As₅Ga₆InP₂ in #44 by r2SCAN meta-GGA => harmonic mean of the directional hole effective masses 0.152 m0